Simulation summary

| Formula | Case | Method | Remark | Result |
|---|---|---|---|---|
| a-SiO2 slab with 4.1 surface OH per nm² | reaction O-[C6H15Si]* + MoCl5 → O-MoCl4* + [C6H15Si]Cl at a full inhibitor layer of (tert-butyl)(dimethylamino)dimethylsilane (bound by SiMe2(tBu)(NMe2) + H* → SiC6H15* + C2H7N; 2.1 per nm²), less one molecule per cell,, 1.45 nm² supercell, gas pressure 10 Pa | transition-state theory on r2SCAN+rVV10 | not checked against measurements; one patch of a glass that a learned potential made; the slab has a lower form; with estimated vibrations | lg(A/s⁻¹) for the forward reaction of the adsorbed reactant, T = 400 °C 13.2; log k (base 10, k in s⁻¹) for the surface reaction from the adsorbed state at 400 °C -1.2 |
| bare Ru(0001) | reaction RuO4 → RuO4* (between the inhibitors) at a full inhibitor layer of butanethiol (bound by BuSH → C4H9S* + ½ H2; 5.7 per nm²), 1.57 nm² cell, gas at 10 Pa | transition-state theory on r2SCAN+rVV10 | not checked against measurements; each molecule is taken to wait as the bound ion; from a constrained structure, not a true saddle; the adsorbed precursor is ionized, so this holds only at about one per cell; the inhibitors move aside, over an unknown barrier; the top may be a constrained point on the way into the layer; with estimated vibrations | lg(A/s⁻¹) for the forward reaction of the adsorbed reactant, T = 250 °C 12.1; log k (base 10, k in s⁻¹) for the surface reaction from the adsorbed state at 250 °C -1.8 |